First-principles data

crystal & system & theory & mean Bader charge on Ta atoms [e] & mean Bader charge on Zr atoms [e] & mean Bader charge on Ca atoms [e] & mean Bader charge on O atoms [e] \\
\hline
polar Pca2₁ ZrO$_2$ with cation-site fractions of 6.25% Ca and 12.5% Ta & zero external stress, random alloy modelled by one Zr$_{26}$Ta$_4$Ca$_2$O$_{64}$ SQS & r2SCAN+rVV10 & 3.03 & 2.69 & 1.58 & -1.33 \\